First-principles data

Calculations on ordered AlSb0.125As0.875 in F-43m, no. 216 with r2SCAN+rVV10 yield a crystal density of 3.81 g/cm^3, an energy above the lowest-energy combination of other phases of 20 meV/atom and an E_coh of 3.93 eV atom⁻¹. Calculations on Sr2CuGe2O7 in P-42_1m, no. 113 with r2SCAN yield a heat of formation of -2.2 eV atom⁻¹.